Calculated properties

Ta-Ir compound TaIr in #51, (100) facet, slab thickness = 6.9 Å
functional: SevenNet-0 (machine-learned potential)
specific surface energy: 1.8 J/m2

Ag2SiSeTe2 in #36, (010) facet, slab thickness = 11.1 Å
functional: r2SCAN+D4
valence band maximum below the vacuum level: 5.2 eV

thallium lead bromide TlPbBr3 in #63, (110) facet, slab thickness = 12.4 Å
functional: HISS+SOC
electron affinity χ: 3.8 eV

Au-Ag compound AuAg3 in #12, (010) facet, slab thickness = 4.3 Å
functional: LDA
electron work function: 4.7 eV

ScTi2Co3 in P4/mmm, Ir substituting for Co (13-fold site), 1 in 12
functional: PBEsol+DMFT
max. long-lived d moment (PM state): 0.480 μB
max. instantaneous d moment: 1.620 μB

Sr-Mg compound SrMg4 in #87, (100) facet, slab thickness = 10.8 Å
functional: PBEsol
remark: doubtful: the cells may differ in a second way, such as a distortion that only some of them made, so their differences needn't come from the stated change
electron work function: 2.8 eV

cesium strontium fluoride in #167, neutral Li at an interstitial site, 30-atom supercell, elemental reference states
functional: LDA
remark: doubtful: it includes the strain energy of another functional's geometry
E_f: 0.9 eV

full-Heusler Co2MnGa, Re replacing Mn, doped with 25% rhenium
functional: r2SCAN+SOC
density of states within about 0.4 eV of the Fermi energy: 0.566 states/eV per atom
total spin magnetic moment of the cell: 16.45 μB
maximum local spin moment: 3.264 μB
largest absolute orbital contribution to an atom's magnetic moment: 0.072 μB

Ti-Co-Cu compound Ti3Co2Cu in #164, (10-10) facet, slab thickness = 14.5 Å
functional: PBEsol
⟨d_NN⟩: 2.423 angstrom
slab thickness d between the centres of the outermost atoms: 13.00 angstrom
shortest interatomic distance: 2.193 angstrom

Zn6SSe5 in #25
functional: RS-DDH
theoretical widest gap in the density of states around E_F: 2.508 eV
theoretical HOMO-LUMO gap: 2.508 eV

Ag-Cu compound Ag4Cu3 in #139, (001) facet, slab thickness = 12.6 Å
functional: PET-MAD-S 1.6 (machine-learned potential)
specific surface energy: 1.0 J/m2

Ga6As5Sb in #6, neutral Ga vacancy defect (site 6 of 6), 48-atom supercell, elemental reference states
functional: r2SCAN
remark: doubtful
E_f: 3.1 eV

Ca-Mg-La compound CaMgLa2 in #99, (110) facet, slab thickness = 13.0 Å
functional: r2SCAN
electron work function: 2.8 eV

Zn7S3Se4 in #44
functional: MACE-MPA-0 (machine-learned potential)
VRH shear modulus G: 28.43 GPa
isotropic Young's modulus in the Voigt–Reuss–Hill (VRH) scheme: 73.85 GPa
maximum zone-centre vibrational frequency of the computational cell: 301.3 cm⁻¹
ν_H: 0.299
longitudinal wave velocity of the polycrystalline aggregate: 4.616 km/s
isotropic aggregate V_S: 2.473 km/s

zirconium titanium molybdenum nitride Zr3TiMo2N6 in #12
functional: r2SCAN+D3(BJ)
density of states within about 0.4 eV of the Fermi energy: 0.388 states/eV per atom

LaY4Se5 in R-3m, neutral Se vacancy (site 2 of 3), 30-atom cell, from the pure elements
functional: PET-OMat-S (machine-learned potential)
E_f: 3.8 eV

W2ReS3Se3 in Cm, sheet, 1 layer
functional: HSE06+D3(BJ)
theoretical bandgap energy: 0.0 eV

Al4GaP3As2 in Cm, neutral As vacancy (next to 3 Al and 1 Ga), 30-atom cell
functional: r2SCAN50
theoretical HOMO-LUMO gap: 2.404 eV
total spin magnetic moment of the cell: 1 μB
maximum local spin moment: 0.229 μB

Ca-Mg-In compound Ca3Mg7In4 in #2, neutral Ca-on-Mg antisite defect (next to 2 Ca, 3 In and 5 Mg), 28-atom supercell, elemental reference states
functional: SevenNet-l3i5 (machine-learned potential)
E_f: 0.2 eV

fergusonite yttrium niobate, Mn replacing Nb, sublattice concentration 1/4
functional: HSE06
lattice parameter a: 7.373 angstrom
unit-cell edge length b: 11.05 angstrom
lattice parameter c: 5.197 angstrom
average distance from the dopant site to its 4 nearest neighbors: 1.697 angstrom
relative change in volume per atom: -0.309 %

In3P2As in #186, (10-10) facet, slab thickness = 3.6 Å
functional: HSE06
specific surface energy: 0.4 J/m2

HgGeSe in #11, (100) facet, slab thickness = 3.9 Å
functional: PBEsol
valence band maximum below the vacuum level: 5.0 eV

HfTeHI in #160, atomically thin sheet, 2L
functional: HSE06+D3(BJ)
theoretical minimum vertical band gap: 1.467 eV
m_h* (harmonic average over directions): 0.598 m₀

Ti-Ag compound TiAg2 in #191, (10-11) facet, slab thickness = 11.1 Å
functional: HSE06
theoretical bandgap energy: 0.0 eV

AlBAs2 in #160, (11-20) facet, slab thickness = 5.5 Å
functional: r2SCAN
⟨d_NN⟩: 2.137 angstrom
slab thickness d between the centres of the outermost atoms: 4.636 angstrom
shortest interatomic distance: 1.719 angstrom

Ti-Nb-Co-Ag compound Ti2NbCo4Ag in #10
functional: PET-OMat-S (machine-learned potential)
ΔE_f: -0.2 eV per atom

Cs2PbF2Cl2 in #139, (100) facet, slab thickness = 4.9 Å
functional: HSE06
specific surface energy: 0.1 J/m2

Y2NiZn in Fm-3m, (110) surface, 12.1 Å film
functional: MS1
remark: doubtful: it includes the strain energy of another functional's geometry
specific surface energy: 1.1 J/m2

Ca-Ir compound Ca4Ir in #221, neutral Ir vacancy defect, 40-atom supercell
functional: HSE06
density of states within about 0.4 eV of the Fermi energy: 0.551 states/eV per atom

Ge11C in #5, neutral Ge vacancy defect (site 4 of 6), 24-atom supercell, Ge-rich conditions
functional: PET-OMAD-S (machine-learned potential)
E_f: 1.0 eV

Mg-Au-Zn compound MgAu6Zn5 in #71, (001) facet, slab thickness = 19.7 Å
functional: r2SCAN
density of states within about 0.2 eV of the Fermi energy: 0.260 states/eV per atom

In3Al2P4As in #5, (100) facet, slab thickness = 13.6 Å
functional: r2SCAN
electron affinity χ: 4.0 eV